## amorphous In-Ga-Zn-O (In:Ga:Zn = 2:1:1), In atom (neighbours O at 2.00, 2.03, 2.09 and 2.12 Å; nearest metal In at 3.16 Å; 2.61 Å from the defect) at an O vacancy (charge +2; the missing O was bonded to 3 In and 1 Zn; nearest metals In at 2.4 Å, Zn at 2.5 Å, In at 2.6 Å, In at 2.6 Å and In at 3.4 Å)
LAK ΔSCF on r2SCAN geometries results
remark: not checked against measurements; a learned potential made the glass; without the cell's charged background, about 0.2 eV higher per unit of positive charge
In 3d XPS binding energy shift vs. the mean over In atoms in the defect-free film: 0.69 eV

## bixbyite In2O3 in Ia-3, No. 206, gallium–vacancy complex (Ga_In–V_In), charge -3, on the In site with 6 O at 2.18 Å and the In site with 6 O at 2.13 to 2.23 Å, atom: In with 6 O at 2.08 to 2.31 Å, 3.3 Å from the defect
r2SCAN ΔSCF results
remark: such values missed their lab check, which had only other elements
In 3d core-level shift relative to the same site in the perfect crystal: -1.24 eV
In 3d XPS chemical shift vs. the mean of all indium sites in the defect-free crystal: -1.23 eV
initial-state In 3d binding-energy shift with respect to the corresponding site in the pristine crystal: -1.25 eV
screening contribution to the In 3d binding-energy shift with respect to the corresponding site in the pristine crystal: 0.01 eV

## amorphous In-Ga-Zn-O (In:Ga:Zn = 2:3:1), metal with a share of the trapped electrons at interstitial H (charge -1; with two electrons trapped on metals)
r2SCAN ΔSCF results
remark: not checked against measurements; a learned potential made the glass; without the cell's charged background, about 0.2 eV higher per unit of positive charge; most sites may ionize in a larger cell; some sites include a lasting rearrangement of the glass; most sites are probably less stable than at charge +1
average In 3d binding energy shift for 7 sites occupied by In, with respect to the In average in the defect-free film: -0.56 eV
In 3d XPS binding-energy shift from the element's average in the defect-free film (lowest of 7 sites occupied by In): -1.16 eV
E_b(In 3d, highest of 7 In sites) − E_b(In 3d, defect-free film mean): -0.35 eV

## amorphous InGaZnO4 of low density (5.24 g/cm³), In atom (with a share of the trapped electrons; neighbours O at 2.06, 2.11 and 2.13 Å; nearest metal In at 2.86 Å; 5.0 Å from the defect) at interstitial H (charge -1; as a hydroxyl; nearest metals Zn at 2.4 Å, In at 2.6 Å, In at 3.0 Å, Ga at 3.2 Å and Ga at 3.2 Å)
LAK ΔSCF on r2SCAN geometries results
remark: not checked against measurements; a learned potential made the glass; metals trap two of the electrons, and in HSE06 such forms are almost never as stable as charge +1; includes a lasting rearrangement of the glass; without the cell's charged background, about 0.2 eV higher per unit of positive charge
In 3d XPS binding energy shift vs. the mean over In atoms in the defect-free film: -0.07 eV

## amorphous In-Ga-Zn-O (In:Ga:Zn = 10:1:1), nearest metal to an H on metal at an O vacancy holding one H (charge -1; with two electrons trapped on metals)
HSE06 ΔSCF on r2SCAN geometries results
remark: not checked against measurements; a learned potential made the glass; without the cell's charged background, about 0.2 eV higher per unit of positive charge; most sites may ionize in a larger cell; some sites include a lasting rearrangement of the glass; most sites are probably less stable than at charge +1
average In 3d binding energy shift for 7 sites occupied by In, with respect to the In average in the defect-free film: 0.14 eV
In 3d XPS binding-energy shift from the element's average in the defect-free film (lowest of 7 sites occupied by In): -0.03 eV
E_b(In 3d, highest of 7 In sites) − E_b(In 3d, defect-free film mean): 0.37 eV

## amorphous In-Ga-O with In:Ga = 3:1, In atom (with a share of the trapped electrons; neighbours O at 2.12, 2.13, 2.14 and 2.34 Å; nearest metal In at 3.00 Å; 1.79 Å from the defect) at an O vacancy (charge 0; the missing O was bonded to 3 In; nearest metals In at 1.8 Å, In at 2.2 Å, In at 2.3 Å, In at 2.8 Å and Ga at 3.8 Å)
r2SCAN ΔSCF results
remark: not checked against measurements; a learned potential made the glass
In 3d XPS binding energy shift vs. the mean over In atoms in the defect-free film: -0.23 eV

## amorphous In-Zn-O with In:Zn = 5:1, In atom (neighbours O at 2.10, 2.16, 2.18, 2.25 and 2.61 Å; H at 1.91 Å; nearest metal In at 3.11 Å; 1.91 Å from the defect) at an O vacancy holding one H (charge +1; as H on metal; the missing O was bonded to 3 In; nearest metals In at 2.1 Å, In at 2.3 Å, In at 2.5 Å, In at 3.1 Å and In at 3.2 Å)
r2SCAN ΔSCF results
remark: not checked against measurements; a learned potential made the glass; without the cell's charged background, about 0.2 eV higher per unit of positive charge
In 3d XPS binding energy shift vs. the mean over In atoms in the defect-free film: 0.36 eV

## Si-I, indium–sulfur complex (In_Si–S_Si), charge +1, atom: In with 3 Si at 2.51 Å and 1 S at 2.73 Å, part of the defect
r2SCAN ΔSCF results
remark: such values missed their lab check, which had only other elements; one k-point can split like atoms by about 0.3 eV
ΔE_B(In 3d) relative to In_Si (q = -1): 1.30 eV
initial-state contribution to the In 3d core-level shift relative to substitutional In on the Si site in charge state -1: 1.13 eV
final-state component of the In 3d CLS (vs. In_Si with q = -1): 0.17 eV

## amorphous In-Ga-Zn-O (In:Ga:Zn = 2:1:2), In atom (neighbours O at 2.05, 2.19, 2.21, 2.31 and 2.49 Å; H at 1.84 Å; nearest metal In at 2.94 Å; 1.84 Å from the defect) at an O vacancy holding one H (charge -1; as H on metal; the missing O was bonded to 2 In and 2 Zn; nearest metals In at 2.2 Å, In at 2.2 Å, Zn at 2.5 Å, Zn at 2.9 Å and Zn at 3.0 Å)
r2SCAN ΔSCF results
remark: not checked against measurements; a learned potential made the glass; it may ionize in a larger cell; metals trap two of the electrons, and in HSE06 such forms are almost never as stable as charge +1; includes a lasting rearrangement of the glass; without the cell's charged background, about 0.2 eV higher per unit of positive charge
In 3d XPS binding energy shift vs. the mean over In atoms in the defect-free film: -0.20 eV

## amorphous In-Ga-O with In:Ga = 1:1, In atom (with a share of the trapped electrons; neighbours O at 2.12, 2.32, 2.37, 2.42 and 2.51 Å; nearest metal In at 2.93 Å; 1.87 Å from the defect) at an O vacancy holding one H (charge -1; as H on metal; the missing O was bonded to 3 In; nearest metals In at 1.7 Å, In at 1.9 Å, In at 2.4 Å, Ga at 3.4 Å and In at 3.4 Å)
r2SCAN ΔSCF results
remark: not checked against measurements; a learned potential made the glass; metals trap two of the electrons, and in HSE06 such forms are almost never as stable as charge +1; without the cell's charged background, about 0.2 eV higher per unit of positive charge
In 3d XPS binding energy shift vs. the mean over In atoms in the defect-free film: -0.23 eV

## amorphous In-Ga-Zn-O (In:Ga:Zn = 3:1:2), In atom (with a share of the trapped electrons; neighbours O at 2.11, 2.22, 2.23 and 2.41 Å; nearest metal In at 2.84 Å; 5.45 Å from the defect) at interstitial H (charge -1; as a hydroxyl; nearest metals Ga at 2.4 Å, In at 2.6 Å, Zn at 2.7 Å, In at 2.7 Å and In at 2.9 Å)
r2SCAN ΔSCF results
remark: not checked against measurements; a learned potential made the glass; metals trap two of the electrons, and in HSE06 such forms are almost never as stable as charge +1; includes a lasting rearrangement of the glass; without the cell's charged background, about 0.2 eV higher per unit of positive charge
In 3d XPS binding energy shift vs. the mean over In atoms in the defect-free film: -0.06 eV

## cubic InP in F-43m, No. 216, interstitial phosphorus (P_i), charge +1, atom: In with 3 P at 2.45 to 2.48 Å, part of the defect
HSE06 ΔSCF on r2SCAN geometries results
remark: such values missed their lab check, which had only other elements; one k-point can split like atoms by about 0.3 eV
In 3d XPS chemical shift relative to the defect-free host: 0.63 eV

## amorphous In-Ga-Zn-O (In:Ga:Zn = 5:1:6), In atom (with a share of the trapped electrons; neighbours O at 2.06, 2.25 and 2.33 Å; nearest metal In at 2.88 Å; 3.65 Å from the defect) at interstitial H (charge -1; as a hydroxyl; nearest metals Zn at 2.4 Å, Zn at 2.5 Å, In at 2.7 Å, Zn at 2.9 Å and Zn at 3.3 Å)
LAK ΔSCF on r2SCAN geometries results
remark: not checked against measurements; a learned potential made the glass; it may ionize in a larger cell; metals trap two of the electrons, and in HSE06 such forms are almost never as stable as charge +1; without the cell's charged background, about 0.2 eV higher per unit of positive charge
In 3d XPS binding energy shift vs. the mean over In atoms in the defect-free film: -0.39 eV

## amorphous In-Ga-Zn-O (In:Ga:Zn = 4:2:3), In atom (neighbours O at 2.05, 2.12, 2.15, 2.17 and 2.25 Å; nearest metal Zn at 3.12 Å), quenched sample no. 6, free of defects
r2SCAN ΔSCF results
remark: not checked against measurements; a learned potential made the glass
In 3d XPS binding energy shift vs. the mean over In atoms in the defect-free film: 0.17 eV

## amorphous In-Ga-Zn oxide (In:Ga:Zn = 4:1:1), random atom, defect-free
LAK ΔSCF on r2SCAN geometries results
remark: not checked against measurements; a learned potential made the glass
mean In 3d core-level binding-energy shift over 8 sites (relative to the In mean in the defect-free film): -0.01 eV
lowest In 3d core-level shift among 8 sites, relative to the mean In 3d binding energy of the defect-free film: -0.49 eV
E_b(In 3d, highest of 8 sites) − E_b(In 3d, defect-free film mean): 0.39 eV
site-to-site variation (1σ) in the In 3d core-level shift across 8 sites: 0.25 eV
mean In 3d core-level binding-energy shift over the 3 sites bonded to 5 O (relative to the In mean in the defect-free film): 0.05 eV
mean In 3d core-level binding-energy shift over the 4 sites bonded to 6 O (relative to the In mean in the defect-free film): -0.15 eV

## amorphous In-Ga-Zn-O (In:Ga:Zn = 1:3:6), In atom (with a share of the trapped electrons; neighbours O at 2.09, 2.18, 2.32, 2.57 and 2.61 Å; nearest metal Zn at 2.78 Å; 1.91 Å from the defect) at an O vacancy (charge 0; the missing O was bonded to 1 In and 2 Zn; nearest metals Zn at 1.6 Å, Zn at 1.7 Å, In at 1.9 Å, Zn at 3.0 Å and Zn at 3.0 Å)
LAK ΔSCF on r2SCAN geometries results
remark: not checked against measurements; a learned potential made the glass
In 3d XPS binding energy shift vs. the mean over In atoms in the defect-free film: -0.09 eV

## amorphous In-Ga-Zn-O (In:Ga:Zn = 3:1:1), In atom (with a share of the trapped electrons; neighbours O at 2.08, 2.16 and 2.18 Å; nearest metal Ga at 2.69 Å; 3.93 Å from the defect) at interstitial H (charge -1; as a hydroxyl; nearest metals In at 2.4 Å, In at 2.5 Å, In at 2.9 Å, Ga at 2.9 Å and Ga at 3.3 Å)
HSE06 ΔSCF on r2SCAN geometries results
remark: not checked against measurements; a learned potential made the glass; metals trap two of the electrons, and in HSE06 such forms are almost never as stable as charge +1; without the cell's charged background, about 0.2 eV higher per unit of positive charge
In 3d XPS binding energy shift vs. the mean over In atoms in the defect-free film: -0.53 eV

## amorphous In-Ga-Zn-O (In:Ga:Zn = 5:1:3), In atom (with a share of the trapped electrons; neighbours O at 2.12, 2.27, 2.29, 2.34 and 2.36 Å; nearest metal Zn at 2.84 Å; 2.01 Å from the defect) at an O vacancy (charge 0; the missing O was bonded to 3 In; nearest metals In at 2.0 Å, Zn at 2.2 Å, In at 2.4 Å, In at 2.5 Å and In at 2.9 Å)
HSE06 ΔSCF on r2SCAN geometries results
remark: not checked against measurements; a learned potential made the glass; the structure isn't a minimum in HSE06; it may ionize in a larger cell
In 3d XPS binding energy shift vs. the mean over In atoms in the defect-free film: -0.84 eV

## In0.5Al0.5As grown pseudomorphically on In0.5Ga0.5As(001), In atom (bonded to 4 As at 2.62 Å; 2.2 Å into the In0.5Ga0.5As from the interface) in a stack
PBEsol ΔSCF on HSE06 geometries results
remark: atoms' shifts narrowly missed their lab check; one small model of the interface; the alloy is an ordered stand-in
E_B − ⟨E_B⟩ for In 3d (average taken inside the In0.5Ga0.5As): 0.02 eV
initial-state ΔBE(In 3d) vs. mean line in the In0.5Ga0.5As interior: 0.01 eV
final-state screening component of the In 3d XPS shift from the mean line in the bulk-like region of the In0.5Ga0.5As: 0.01 eV

## amorphous In-Ga-Zn-O (In:Ga:Zn = 2:2:1), In atom (neighbours O at 2.11, 2.12, 2.17, 2.34 and 2.39 Å; H at 1.89 Å; nearest metal Zn at 2.94 Å; 1.89 Å from the defect) at interstitial H (charge -1; as H on metal; nearest metals In at 1.9 Å, In at 2.0 Å, In at 2.2 Å, Zn at 2.9 Å and Ga at 3.2 Å)
LAK ΔSCF on r2SCAN geometries results
remark: not checked against measurements; a learned potential made the glass; usually not the lowest form at this charge; without the cell's charged background, about 0.2 eV higher per unit of positive charge
In 3d XPS binding energy shift vs. the mean over In atoms in the defect-free film: -0.12 eV

## amorphous In-Ga-Zn oxide (In:Ga:Zn = 2:1:3), In atom (with a share of the trapped electrons; neighbours O at 2.05, 2.10, 2.17 and 2.28 Å; nearest metal In at 2.76 Å; 2.39 Å from the defect) at an O vacancy holding one H (charge -1; as H on metal; the missing O was bonded to 1 In and 2 Zn; nearest metals Zn at 1.9 Å, Zn at 2.2 Å, In at 2.4 Å, In at 2.8 Å and Zn at 3.1 Å)
LAK ΔSCF on r2SCAN geometries results
remark: not checked against measurements; a learned potential made the glass; it may ionize in a larger cell; metals trap two of the electrons, and in HSE06 such forms are almost never as stable as charge +1; without the cell's charged background, about 0.2 eV higher per unit of positive charge
In 3d XPS binding energy shift vs. the mean over In atoms in the defect-free film: -0.41 eV

## amorphous In-Ga-Zn-O (In:Ga:Zn = 1:4:1), In atom (with a share of the trapped electrons; neighbours O at 2.11, 2.22, 2.22, 2.37 and 2.39 Å; nearest metal Ga at 2.77 Å; 1.86 Å from the defect) at an O vacancy holding one H (charge -1; as H on metal; the missing O was bonded to 1 In and 2 Ga; nearest metals Ga at 1.4 Å, In at 1.9 Å, Ga at 2.1 Å, In at 3.4 Å and Ga at 3.5 Å)
HSE06 ΔSCF on r2SCAN geometries results
remark: not checked against measurements; a learned potential made the glass; metals trap two of the electrons, and in HSE06 such forms are almost never as stable as charge +1; without the cell's charged background, about 0.2 eV higher per unit of positive charge
In 3d XPS binding energy shift vs. the mean over In atoms in the defect-free film: -0.86 eV

## amorphous In-Zn oxide (In:Zn = 1:2), metal with a share of the trapped electrons at an O vacancy holding one H (charge -1; with two electrons trapped on metals)
r2SCAN ΔSCF results
remark: not checked against measurements; a learned potential made the glass; without the cell's charged background, about 0.2 eV higher per unit of positive charge; most sites may ionize in a larger cell; most sites are probably less stable than at charge +1
average In 3d binding energy shift for 7 sites occupied by In, with respect to the In average in the defect-free film: -0.39 eV
In 3d XPS binding-energy shift from the element's average in the defect-free film (lowest of 7 sites occupied by In): -0.66 eV
E_b(In 3d, highest of 7 In sites) − E_b(In 3d, defect-free film mean): -0.02 eV

## amorphous In-Ga-Zn-O (In:Ga:Zn = 3:2:1), In atom (with a share of the trapped electrons; neighbours O at 2.16, 2.18, 2.20, 2.22 and 2.33 Å; nearest metal Zn at 3.13 Å; 1.8 Å from the defect) at an O vacancy (charge 0; the missing O was bonded to 2 In and 1 Ga; nearest metals In at 1.7 Å, In at 1.8 Å, Ga at 2.4 Å, In at 3.0 Å and Ga at 3.4 Å)
LAK ΔSCF on r2SCAN geometries results
remark: not checked against measurements; a learned potential made the glass
In 3d XPS binding energy shift vs. the mean over In atoms in the defect-free film: -0.33 eV

## amorphous In-Zn-O with In:Zn = 1:1, In atom (neighbours O at 2.09, 2.15, 2.20, 2.28 and 2.35 Å; H at 1.97 Å; nearest metal In at 3.36 Å; 1.97 Å from the defect) at an O vacancy holding one H (charge +1; as H on metal; the missing O was bonded to 4 In; nearest metals In at 2.1 Å, In at 2.1 Å, In at 2.4 Å, In at 2.5 Å and In at 3.6 Å)
HSE06 ΔSCF on r2SCAN geometries results
remark: not checked against measurements; a learned potential made the glass; without the cell's charged background, about 0.2 eV higher per unit of positive charge
In 3d XPS binding energy shift vs. the mean over In atoms in the defect-free film: -0.06 eV

## amorphous In-Ga-Zn-O (In:Ga:Zn = 1:2:1), In atom (neighbours O at 2.04, 2.07, 2.12, 2.15 and 2.18 Å; nearest metal In at 3.14 Å; 2.37 Å from the defect) at an O vacancy (charge +2; the missing O was bonded to 2 In and 1 Ga; nearest metals In at 2.4 Å, Ga at 2.6 Å, Ga at 2.8 Å, In at 3.0 Å and Ga at 3.2 Å)
HSE06 ΔSCF on r2SCAN geometries results
remark: not checked against measurements; a learned potential made the glass; without the cell's charged background, about 0.2 eV higher per unit of positive charge
In 3d XPS binding energy shift vs. the mean over In atoms in the defect-free film: 0.02 eV

## amorphous In-Ga-Zn-O (In:Ga:Zn = 1:3:2), In atom (with a share of the trapped electrons; neighbours O at 2.07, 2.18, 2.26 and 2.29 Å; nearest metal Ga at 2.70 Å; 1.71 Å from the defect) at an O vacancy (charge 0; the missing O was bonded to 2 In and 1 Ga; nearest metals Ga at 1.6 Å, In at 1.7 Å, In at 2.2 Å, Zn at 2.7 Å and Ga at 2.7 Å)
LAK ΔSCF on r2SCAN geometries results
remark: not checked against measurements; a learned potential made the glass
In 3d XPS binding energy shift vs. the mean over In atoms in the defect-free film: 0.10 eV

## amorphous In-Zn-O with In:Zn = 2:1, metal with a share of the trapped electrons at interstitial H (charge -1; with two electrons trapped on metals)
LAK ΔSCF on r2SCAN geometries results
remark: not checked against measurements; a learned potential made the glass; without the cell's charged background, about 0.2 eV higher per unit of positive charge; most sites may ionize in a larger cell; some sites aren't minima in HSE06; most sites include a lasting rearrangement of the glass; most sites are probably less stable than at charge +1
average In 3d binding energy shift for 13 sites occupied by In, with respect to the In average in the defect-free film: -0.40 eV
In 3d XPS binding-energy shift from the element's average in the defect-free film (lowest of 13 sites occupied by In): -0.76 eV
E_b(In 3d, highest of 13 In sites) − E_b(In 3d, defect-free film mean): -0.06 eV
mean In 3d core-level binding-energy shift over the 3 sites bonded to 3 O (relative to the In mean in the defect-free film): -0.12 eV
mean In 3d core-level binding-energy shift over the 6 sites bonded to 4 O (relative to the In mean in the defect-free film): -0.47 eV
mean In 3d core-level binding-energy shift over the 4 sites bonded to 5 O (relative to the In mean in the defect-free film): -0.51 eV

## amorphous In-Zn-O with In:Zn = 1:3, In atom (neighbours O at 2.12, 2.16, 2.22, 2.23, 2.32 and 2.40 Å; nearest metal Zn at 3.01 Å), quenched sample no. 1, free of defects
HSE06 ΔSCF on r2SCAN geometries results
remark: not checked against measurements; a learned potential made the glass
In 3d XPS binding energy shift vs. the mean over In atoms in the defect-free film: 0.24 eV

## Al2O3/In-terminated InP(001), In atom (bonded to 4 P at 2.55 to 2.56 Å; 9.4 Å into the InP from the interface) in a stack
HSE06 ΔSCF results
remark: atoms' shifts narrowly missed their lab check; one small model of the interface
E_B − ⟨E_B⟩ for In 3d (average taken inside the InP): 0.00 eV